Calculated properties

When 4H-SiC covered by Ba$_{0.8}$Hf$_{0.2}$O$_{1.2}$ is calculated with r²SCAN with hybrid band edges (remark: a learned potential made the glass), the valence-edge offset (barrier for holes from 4H-SiC into Ba$_{0.8}$Hf$_{0.2}$O$_{1.2}$) is 1.241 eV. We ran r²SCAN with HSE06 band edges on the crystalline TaWN$_2$/alumina interface (remark: a learned potential made the glass; doubtful) and found that its hole barrier height is 3.171 eV. We ran r²SCAN with hybrid band edges on amorphous La0.9Ba0.1O1.45 on 4H-SiC (remark: a learned potential made the glass) and found that its valence-edge offset (barrier for holes from 4H-SiC into La$_{0.9}$Ba$_{0.1}$O$_{1.45}$) is 1.708 eV. We ran r²SCAN with HSE06 band edges on the Ni$_3$Mg/zirconia interface (remark: a learned potential made the glass; doubtful) and found that its hole barrier height is 4.139 eV.